Within RPBE//r2SCAN+rVV10, the etch step F2(g) → F (on a further Si and a further Si) + F (on a further Si), with the surface's Si-Si parted (the first reaction of F2 near the Ge-Si back bond of (*Si)GeF3; once the site has reacted with 2 F2; Ge in place of the reacting Si atom) on F-terminated Si(100)-(2×1), one F per dimer atom (1.18 nm² slab cell) (remark: r2SCAN+rVV10 missed its lab check on barriers; another bond may react more easily; the saddle may be that of another motion) is found to have an activation barrier (from the adsorbed state) of 0.18 eV, a transition-state energy (relative to the separated reactants) of 0.32 eV, a reverse barrier of 4.99 eV and an overall barrier (largest rise from any state to a later one) of 0.32 eV.
the N_O defect in a-In-Ga-Zn-O with a cation ratio of In:Ga:Zn = 10:1:1 (for EF at the conduction band minimum and ½N2 and ½O2 reservoirs, at the oxygen site formerly bound to indium at 2.09, 2.15 and 2.18 Å) was studied in DD-PBE0 (remark: a learned potential made the glass; not checked against measurements, and a related check on crystals missed; one site in one model), where its formation energy (charge +1) equals 5.43 eV and its formation energy (charge -1) equals 4.00 eV.